Crystal, Case, Functional, Remark, Result
"bare CoSi2(111), ending in a Si-Co-Si trilayer", "I atom (bonded to Si and Co of the surface; one of 2 alike) of reacted SiI4 (split into I2Si (on Co and Si) and 2 × I (on Co and Si)), coverage 0.91 per nm²", PBEsol ΔSCF on r²SCAN+rVV10 geometries, not checked against measurements; other products may be lower, "core-level I 3d5/2 binding-energy shift (relative to I bonded to Si in gaseous SiI4, after adding the adsorbate-free surface's work function) -1.72 eV"
clean anatase TiO2(101), "I atom (bonded to Ti of the surface) of reacted SiH2I2 (split into H2ISi (on O and Ti) and I (on Ti)), coverage 0.86 per nm²", PBEsol ΔSCF on r²SCAN+rVV10 geometries, not checked against measurements; other products may be lower, core-level I 3d5/2 binding-energy shift (relative to I bonded to Si in gaseous SiH2I2) -2.68 eV